DyNi2Ge in Pnma, orthorhombic / PBE / E_form: -0.63 eV/atom
cubic perovskite PbZrO3 / r²SCAN / E_form: -2.71 eV/atom
Nb2Se5 in I4/mmm, tetragonal / r²SCAN / E_form: -0.39 eV/atom
CuSn2ZnO4 in P4/nmm, tetragonal / PBE+D3(BJ) / E_form: -1.01 eV/atom
TiPb2TaO6 in Pmm2 / r²SCAN (remark: doubtful: it includes the strain energy of another functional's geometry) / E_form: -2.47 eV/atom
ScAlO3 in Imma, orthorhombic / r²SCAN / E_form: -3.54 eV/atom
BaCaSn2O6 in P4/mmm, tetragonal / PBEsol / E_form: -2.24 eV/atom
Sr2TiPbO6 in P4/mmm, tetragonal / PBE (remark: doubtful: it includes the strain energy of another functional's geometry) / E_form: -2.32 eV/atom
Cu2Co2N in P4/mmm, tetragonal / PBE / E_form: 0.40 eV/atom
rock-salt AlAs in Fm-3m / PET-MAD-S 1.6 (machine-learned potential) / E_form: -0.26 eV/atom; vs measured: AlAs (zincblende, F-43m): formation enthalpy = -116.3 kJ/mol (300 K)
Na2MoSe4 in P-62m, hexagonal / AM05 (remark: doubtful: it includes the strain energy of another functional's geometry) / E_form: -0.51 eV/atom
Cs3NiF5 in P4/mbm, tetragonal / PBE / E_form: -2.37 eV/atom
Sc2AlBi3 in P-6m2, hexagonal / vdW-DF-cx / E_form: -0.33 eV/atom
PbAl in R-3m, rhombohedral / PET-OMat-S (machine-learned potential) / E_form: 0.29 eV/atom
CuSi2 in I4/mcm, tetragonal / PBEsol / E_form: 0.18 eV/atom
AlB3N2P2 in P3m1 / PET-OMat-S (machine-learned potential) (remark: doubtful: it includes the strain energy of another functional's geometry) / E_form: -0.21 eV/atom
cubic PbHfO3, Pm-3m starting model / PBE (remark: doubtful: it includes the strain energy of another functional's geometry) / E_form: -2.45 eV/atom
Al2B4N5P in P3m1, trigonal / PBE+D3(BJ) / E_form: -0.62 eV/atom
Li2AgSn in F-43m, cubic / PET-OMat-S (machine-learned potential) / E_form: -0.39 eV/atom
Ga4Se3Te3 in C2/m, monoclinic / LDA / E_form: -0.29 eV/atom
HfZrN2 in P-3m1, trigonal, ordering with P-3m1 symmetry, 12% of pairs unlike / MS2 (remark: doubtful: it includes the strain energy of another functional's geometry) / E_form: -1.83 eV/atom
NbMo3SSe7 in P3m1, trigonal / PBE+D3(BJ) / E_form: -0.75 eV/atom
W3Ag in P2/m, monoclinic / PBE / E_form: 0.52 eV/atom
AlPtCu2 in P2/m, monoclinic / SCAN / E_form: -0.55 eV/atom
LaAg3Si2 in P6/mmm, hexagonal / PBE (remark: doubtful: it includes the strain energy of another functional's geometry) / E_form: -0.11 eV/atom
KHgAs in P63/mmc / MS2 (remark: doubtful: it includes the strain energy of another functional's geometry) / E_form: -0.39 eV/atom
FeCo2Ni3 in P4mm, tetragonal / vdW-DF (remark: doubtful: it includes the strain energy of another functional's geometry) / E_form: 0.05 eV/atom
ScGaSe2Te in R3m, rhombohedral / vdW-DF-C09 (remark: doubtful: it includes the strain energy of another functional's geometry) / E_form: -1.00 eV/atom
Pb2ZrTiO6 in I4mm / r²SCAN (remark: doubtful: it includes the strain energy of another functional's geometry) / E_form: -2.61 eV/atom
rhombohedral LaCuO3 / WC (remark: doubtful: it includes the strain energy of another functional's geometry) / E_form: -2.09 eV/atom
wurtzite-derived orthorhombic ZnSnN2 in Pna2_1, orthorhombic / WC (remark: doubtful: it includes the strain energy of another functional's geometry) / E_form: -0.07 eV/atom
ScGa2Al3N6 in Cm / MACE-MPA-0 (machine-learned potential) / E_form: -1.17 eV/atom